Simulation summary

tetragonal KRb3Ag4Se4 (space group I4mm), shear strain of +1.8% between the [001] and [110] directions / hybrid DFT (HSE06) / calculated band gap: 1.38 eV
orthorhombic KNbO3 / HISS / calculated band gap: 4.11 eV
Ba3HfZrTiO9 (space group P3m1), +1% biaxial strain in the (0001) plane / LAK / calculated band gap: 3.17 eV
rhombohedral KRhSe2 (space group R3m) / rev-vdW-DF2 / calculated band gap: 0.65 eV
triclinic Pb2HgSeTe2 (space group P1) / HSE12s / calculated band gap: 0.97 eV
tetragonal HfTiPd (space group P4/nmm), same cell size and shape as HfTiCu / DFT (r2SCAN) / calculated band gap: 0.00 eV
cubic Ca2NiPd (space group Fm-3m), same cell size and shape as Ca2PtPd / WC / calculated band gap: 0.00 eV
orthorhombic CdZn2SSe2 (space group Imm2), same cell size and shape as MgZn2SSe2 / DFT (LDA) / calculated band gap: 0.90 eV